Calculated properties

Formula & Symmetry & System & experiment & Theory & Remark & Result \\
\hline
B20 NiSi & P213 & - & NiSi (Pnma): formation enthalpy -20.6 kcal/mol, or -0.447 eV/atom (298 K) & PBE & doubtful: it includes the strain energy of another functional's geometry & formation energy -0.37 eV/atom \\
Mo1 S4 Se2 W2 & Cm & isolated sheet, 2 layers & - & HSE06@PBE & doubtful & E$_{vac}$ − E$_{VBM}$ 5.44 eV \\
ordered In$_{0.5}$Ga$_{0.5}$Sb (010) & Cm & 11.4 Å film & bulk In0.5Ga0.5Sb (alloy, F-43m): band gap 0.34 eV & PBE+D4 & - & calculated band gap 0.00 eV \\
S2 Se2 Sn1 Zr1 & Pm & I-on-Se substitution (next to 2 Sn and 1 Zr), 1 in 8 & - & PET-OMat-S+D3(BJ) (machine-learned potential) & - & substitution energy -0.52 eV \\
Cu1 O4 Sr2 & - & thin film exposing the (001) face, about 12 Å thick (on the ordered crystal's own axes), with Pb for the outermost Sr & - & PBEsol & doubtful & density of states within about 0.2 eV of the Fermi energy 0.341 states/eV per atom \\
γ-GaSe & R3m & neutral Se-on-Ga antisite (site 2 of 2), under -1% of biaxial strain in the (0001) plane, 28-atom cell & - & PBE+D4 & - & total spin moment m$_s$ of the cell 1.064 μ_B; largest atomic spin magnetic moment 0.249 μ_B \\
Ag2 O3 & Fdd2 & neutral O vacancy defect (2-fold site), 30-atom cell, Ag-rich & - & r2SCAN & doubtful: it includes the strain energy of another functional's geometry & energy of formation 0.35 eV \\
B1 AgCl & - & - & formation enthalpy -0.6583 eV/atom (NaCl type, 298 K) & r2SCAN & doubtful: it includes the strain energy of another functional's geometry & formation energy -0.62 eV/atom \\